Calculated properties

AlBN2 (Cm), (010) surface, 5.4 Å film by DFT (PBEsol) => electron affinity 3.0 eV
β-Yb(001) surface, 5.4 Å film by r2SCAN meta-GGA => ⟨dNN⟩ 3.734 Å, height difference between the highest and lowest nuclei in the film 2.594 Å, shortest interatomic distance 3.734 Å
rhombohedral GeSi2N4 (No. 160) by DFT (PBE) => calculated bandgap 2.7 eV
orthorhombic YAlO3 (No. 74), neutral O vacancy (5-fold site), 40-atom cell, from the pure elements by SevenNet-l3i5 (machine-learned potential) => formation energy E_f 7.7 eV
GaTe, two-dimensional crystal by DFT (PBE) => unit-cell edge length a 4.127 Å, ⟨dNN⟩ 2.589 Å, thickness t measured between outermost atomic centres 5.026 Å, mean bond length at the Te site for 3-fold coordination 2.703 Å
rhombohedral ScBiO3 (No. 161), La-for-Sc substitution, 1 in 6 by r2SCAN meta-GGA (remark: doubtful: two programs disagree under PBEsol) => substitution energy E_sub 1.2 eV
zinc-blende GaN (F-43m), neutral Ga vacancy, 32-atom cell by DFT (PBE) => cell spin magnetic moment 3 μ_B, largest local magnetic moment (spin contribution) 0.463 μ_B
trigonal TaNbC2 (No. 156), vanadium-for-Ta substitution, 1 in 9 by PW91 (remark: doubtful: it includes the strain energy of another functional's geometry) => substitution energy E_sub 0.4 eV
orthorhombic TaNb3S8(100) surface (No. 65), 8.5 Å film by r2SCAN meta-GGA => DOS near EF (about ±0.2 eV) 0.716 states/eV per atom
hexagonal BN (No. 187), two-dimensional crystal, 3 layers by DFT (PBE) => electron affinity 1.3 eV [measured: BN (cubic, F-43m): electron affinity = -0.3 eV]
cubic Cu(110) surface (No. 225), 5.1 Å film by PET-MAD-S 1.6 (machine-learned potential) => surface energy 1.9 J/m2 [measured: Cu (fcc, Fm-3m): mean surface energy = 1.7 J/m²]
vacancy-ordered double perovskite Cs2TeI6(111) surface, 20.1 Å film by MACE-MPA-0 (machine-learned potential) => surface energy 0.0 J/m2